{"compound": "tetragonal Na2Sr2Hg", "space_group": "I4/mmm", "method": "r2SCAN, for the best-conducting or the mean polarisation", "energy ħω_pl of the lowest plasma resonance (highest-conductivity or mean polarisation) [eV]": 4.37}
{"compound": "trigonal Li3MgPd2Ge2", "space_group": "P3m1", "method": "r2SCAN, for the best-conducting or the mean polarisation", "remark": "above a zero of ε1 at 3.40 eV that is too damped to count", "energy ħω_pl of the lowest plasma resonance (highest-conductivity or mean polarisation) [eV]": 14.76}
{"compound": "TiP-type ZrAs", "method": "r2SCAN+rVV10, for the best-conducting or the mean polarisation", "energy ħω_pl of the lowest plasma resonance (highest-conductivity or mean polarisation) [eV]": 18.78}
{"compound": "hexagonal Ba2GaSiC6", "space_group": "P-6m2", "system": "wavelength: 800, thickness: 10", "method": "PBEsol, for the best-conducting or the mean polarisation", "energy ħω_pl of the lowest plasma resonance (highest-conductivity or mean polarisation) [eV]": 7.94}
{"compound": "cubic LiLuRh2", "space_group": "Fm-3m", "system": "wavelength: 633, thickness: 10", "method": "PBEsol, for the best-conducting or the mean polarisation", "energy ħω_pl of the lowest plasma resonance (highest-conductivity or mean polarisation) [eV]": 11.11}
{"compound": "cubic Lu2RhIr", "space_group": "Fm-3m", "system": "wavelength: 633, thickness: 10", "method": "r2SCAN, for the best-conducting or the mean polarisation", "energy ħω_pl of the lowest plasma resonance (highest-conductivity or mean polarisation) [eV]": 11.95}
{"compound": "orthorhombic AcNiSn3", "space_group": "Cmmm", "method": "r2SCAN, for the best-conducting or the mean polarisation", "energy ħω_pl of the lowest plasma resonance (highest-conductivity or mean polarisation) [eV]": 12.67}
{"compound": "hexagonal BaPtBi", "space_group": "P-6m2", "system": "wavelength: 633, thickness: 10", "method": "PBEsol, for the best-conducting or the mean polarisation", "energy ħω_pl of the lowest plasma resonance (highest-conductivity or mean polarisation) [eV]": 10.83}
{"compound": "LuPtSi", "space_group": "P-6m2", "system": "wavelength: 633, thickness: 10", "method": "PBEsol, for the best-conducting or the mean polarisation", "energy ħω_pl of the lowest plasma resonance (highest-conductivity or mean polarisation) [eV]": 3.07}
{"compound": "tetragonal BaAlSi3", "space_group": "I4mm", "method": "r2SCAN, for the best-conducting or the mean polarisation", "remark": "above a zero of ε1 at 2.06 eV that is too damped to count", "energy ħω_pl of the lowest plasma resonance (highest-conductivity or mean polarisation) [eV]": 13.02}
{"compound": "orthorhombic MgPdSn", "space_group": "Pnma", "method": "r2SCAN, for the best-conducting or the mean polarisation", "energy ħω_pl of the lowest plasma resonance (highest-conductivity or mean polarisation) [eV]": 13.84}
{"compound": "hexagonal ordered Na0.5Li1.5Pt", "space_group": "P-6m2", "method": "r2SCAN+rVV10, for the best-conducting or the mean polarisation", "energy ħω_pl of the lowest plasma resonance (highest-conductivity or mean polarisation) [eV]": 7.49}
{"compound": "CaLuPd2", "space_group": "Fm-3m", "system": "wavelength: 633, thickness: 10", "method": "PBEsol, for the best-conducting or the mean polarisation", "energy ħω_pl of the lowest plasma resonance (highest-conductivity or mean polarisation) [eV]": 10.35}
{"compound": "tetragonal BaCu2Si2", "space_group": "I4/mmm", "method": "r2SCAN, for the best-conducting or the mean polarisation", "remark": "above a zero of ε1 at 1.84 eV that is too damped to count", "energy ħω_pl of the lowest plasma resonance (highest-conductivity or mean polarisation) [eV]": 13.72}
{"compound": "hexagonal Ca3Al2Si4", "space_group": "P-62m", "method": "r2SCAN, for the best-conducting or the mean polarisation", "remark": "above a zero of ε1 at 1.86 eV that is too damped to count", "energy ħω_pl of the lowest plasma resonance (highest-conductivity or mean polarisation) [eV]": 14.20}
{"compound": "tetragonal Ti3Ta2Mo2Zn", "space_group": "P4/mmm", "system": "wavelength: 633, thickness: 10", "method": "r2SCAN, for the best-conducting or the mean polarisation", "energy ħω_pl of the lowest plasma resonance (highest-conductivity or mean polarisation) [eV]": 15.04}